DFT results

4H-SiC (P63mc), Mg on Si's site next to Sc on Si's site, in its lowest form at each charge
functional: HSE06 hybrid DFT
remark: the spin is unsure; not checked against measurements
lowest principal value of the elastic dipole (positive if it expands the crystal) (charge 0): 20.7 eV
middle principal value of the elastic dipole (positive if it expands the crystal) (charge 0): 26.1 eV
highest principal value of the elastic dipole (positive if it expands the crystal) (charge 0): 26.8 eV